Formula & Theory & Breaking N–N bond length in the transition state [Å] & Rigid-slab imaginary frequency at the first-order saddle point, given as a positive number [cm⁻¹] & Total net Bader charge of the adsorbed species in the TS geometry [e] & ZPE(TS) − ZPE(reactant state) [eV] \\
\hline
Mo(110): NHNH* → 2 NH* & rev-vdW-DF2 & 1.80 & 545 & -1.19 & -0.08 \\